DFT results

Task: estimate the PET-OMat-S (machine-learned potential) result for the (010) surface of ScIn2N3 (space group Immm) (11.6 Å film).
Answer: γ_surf 0.74 J/m^2

Task: estimate the TM result for Ba substituting for Sr in Sr2TiPd3As4 (space group P-4m2) (10% Ba).
Answer: electronic density of states near the Fermi level (within about 0.4 eV) 0.468 states/eV per atom

Task: estimate the r2SCAN result for an ordered CdS0.5Se0.5(110) slab (space group No. 141) (5.9 Å thick film).
Answer: electron work function 5.02 eV

Q: What does HSE06 give for the (100) surface of BaAgBi (space group P4/nmm) (5.0 Å film)?
A: The valence band maximum below the vacuum level is 2.85 eV.

Task: estimate the MS-B86bl result for Ti2Cr2CN3 (space group No. 166).
Answer: electronic density of states near the Fermi level (within about 0.4 eV) 0.502 states/eV per atom, spin polarisation near the Fermi level 36.85 % and largest atomic spin magnetic moment 2.436 Bohr magnetons

Q: What does LDA give for a Ba2CdAsBi(110) slab (space group No. 36) (9.1 Å thick film)?
A: The valence band maximum below the vacuum level is 2.37 eV.

Task: estimate the r²SCAN+SOC result for WPd12 (space group Im-3).
Answer: electronic density of states near the Fermi level (within about 0.4 eV) 1.053 states/eV per atom

Task: estimate the PET-OMAD-S (machine-learned potential) result for a neutral Se antisite on the Pt site (Se_Pt) (site 2 of 3) in ordered PtSe1.6Te0.4 (space group No. 164) (45 atoms per supercell, pure elements as reference) (remark: doubtful: it includes the strain energy of another functional's geometry).
Answer: E_form 1.53 eV